intermetallic V8W5 in R-3m, neutral point defect v_V (14-fold site), 52-atom cell by optB88-vdW -> electronic DOS in a window of about ±0.4 eV centered on the Fermi energy 0.961 states/eV per atom
VTe2H in R3m by DFT (r2SCAN) (remark: doubtful: it includes the strain energy of another functional's geometry) -> ΔH_f -0.28 eV per atom
intermetallic LuCuIn in P-62m, (10-10) slab, 6.3 Å film by AM05 (remark: doubtful: it includes the strain energy of another functional's geometry) -> surface energy 1.70 J/m²
ordered Ba0.5Ca0.5NiSi in P4mm by HSE03+SOC -> electronic DOS in a window of about ±0.4 eV centered on the Fermi energy 0.582 states/eV per atom
intermetallic La2ScZn in P4mm, (110) slab, 10.0 Å film by rMS-RPBEl -> electronic DOS in a window of about ±0.2 eV centered on the Fermi energy 1.205 states/eV per atom
Mg4SeO3 in Pm-3m by hybrid DFT (HSE06) -> calculated electronic band gap 4.67 eV
sodium strontium ruthenium oxide (NaSrRu2O6) in Pmc21, neutral point defect V_Sr, 40-atom cell, from the pure elements by PET-OMat-S (machine-learned potential) -> formation enthalpy 6.27 eV
HfNAt, point defect O_N in a sheet, 1 in 8 by DFT (LDA) (remark: doubtful) -> net spin magnetic moment per cell 0.333 μB, largest local magnetic moment (spin contribution) 0.033 μB